DFT results

monoclinic Y2WCrC3 in Cm by r2SCAN → worst-axis ρ0λ 50.1 ×10⁻¹⁶ Ω m², current spin polarisation P -15 %
tetragonal ScNbH4 in P4/mmm by r2SCAN → worst-axis ρ0λ 33.2 ×10⁻¹⁶ Ω m²
orthorhombic Sc4Pd7Si2 in Pbam by r2SCAN → worst-axis ρ0λ 79.9 ×10⁻¹⁶ Ω m²
monoclinic Pd5Au7 in C2/m by r2SCAN → worst-axis ρ0λ 14.1 ×10⁻¹⁶ Ω m²
tetragonal ScMg2ZrAg2Au2 in P-4m2 by r2SCAN → worst-axis ρ0λ 12.7 ×10⁻¹⁶ Ω m²
BaCuSb in P63/mmc by r2SCAN+rVV10 → worst-axis ρ0λ 544 ×10⁻¹⁶ Ω m²
tetragonal LiTa2Ru3 in P4/mmm by r2SCAN → worst-axis ρ0λ 18.3 ×10⁻¹⁶ Ω m²
rhombohedral Rb7N12Se in R-3 by r2SCAN → worst-axis ρ0λ 107 ×10⁻¹⁶ Ω m², current spin polarisation P 100 %